Calculated properties

When V3Al2O (P4132) (temperature: 300) is calculated with Boltzmann equation in PBEsol, the mean relative phonon linewidth at 300 K (BTE, PBEsol) is 2.00 % and the relative contribution of phonon coherences to the lattice thermal conductivity at 300 K (BTE, PBEsol) is 13.00 %.

When hollandite-type MnO₂ (temperature: 300) is calculated with Boltzmann equation in PBEsol, the mean relative phonon linewidth at 300 K (BTE, PBEsol) is 0.59 % and the relative contribution of phonon coherences to the lattice thermal conductivity at 300 K (BTE, PBEsol) is 0.43 %.

We ran Boltzmann equation in PBEsol on Hf₂InN (hafnium indium nitride) (P6₃/mmc) (temperature: 300, grain: 20) and found that its mean relative phonon linewidth at 300 K (BTE, PBEsol) is 0.45 % and its relative contribution of phonon coherences to the lattice thermal conductivity at 300 K (BTE, PBEsol) is 0.40 %.

We ran Boltzmann equation in PBEsol on Ba₂MnS₃ (barium manganese sulfide) (Pnma) (temperature: 300) and found that its mean relative phonon linewidth at 300 K (BTE, PBEsol) is 1.86 % and its relative contribution of phonon coherences to the lattice thermal conductivity at 300 K (BTE, PBEsol) is 6.02 %.

When zinc-blende HgTe (temperature: 300) is calculated with Boltzmann equation in PBEsol, the mean relative phonon linewidth at 300 K (BTE, PBEsol) is 3.89 % and the relative contribution of phonon coherences to the lattice thermal conductivity at 300 K (BTE, PBEsol) is 3.45 %.

When Ca₅ZnO₆ (calcium zinc oxide) (C2/m) (temperature: 300, grain: 20) is calculated with Boltzmann equation in PBEsol, the mean relative phonon linewidth at 300 K (BTE, PBEsol) is 22.38 %.

When Li2TiF6 (P42/mnm) (temperature: 300, grain: 20) is calculated with Boltzmann equation in PBEsol, the mean relative phonon linewidth at 300 K (BTE, PBEsol) is 9.12 %.

We ran Boltzmann equation in PBEsol on CuIn2PSe2 (I-4m2) (temperature: 300) and found that its mean relative phonon linewidth at 300 K (BTE, PBEsol) is 2.46 % and its relative contribution of phonon coherences to the lattice thermal conductivity at 300 K (BTE, PBEsol) is 0.86 %.